Computed values

Ti12InSn3 [Pmmm], neutral Ti vacancy (site 4 of 5), 32-atom cell by LDA -> density of electronic states g(E) within roughly 0.4 eV on either side of the Fermi level 1.509 states/eV per atom
Mn3Ru3ZnP4 [P-6m2], point defect Se_P (9-fold site), 1 out of 12 by GGA-PBEsol -> density of electronic states g(E) within roughly 0.4 eV on either side of the Fermi level 0.662 states/eV per atom, spin polarization ratio near the Fermi energy -4.85 %, total spin moment ms of the cell 12.53 μB, largest on-site spin moment 1.493 μB
TaV5C6 [C2/m] by PET-OMAD-S (machine-learned potential) -> volume 9 Å^3/atom
Mg11MnB4N12 [I4/mmm], middle one of the dopant pairs by MS-PBEl -> total spin moment ms of the cell 10 μB, largest on-site spin moment 4.283 μB
ordered BaSi0.25Ge1.75 [R3] by MS0 (remark: doubtful: it includes the strain energy of another functional's geometry) -> mixing energy relative to BaSi2 and BaGe2 in the P4332 structure 9.89 meV atom⁻¹
Np2Pd2In [P4/mbm], (100) surface, t_film = 7.5 Å by GGA-PBEsol (remark: not the ground state) -> average nearest-neighbour interatomic distance 2.820 Å, slab thickness between the outermost nuclei 6.022 Å, shortest interatomic contact 2.805 Å
TaMo10 [C2/m], (100) surface, t_film = 16.8 Å by r²SCAN -> density of electronic states g(E) within roughly 0.2 eV on either side of the Fermi level 0.655 states/eV per atom
PtNi2 [I4_1/amd], (001) surface, t_film = 22.0 Å by HSE06 (remark: doubtful) -> work function 4.7 eV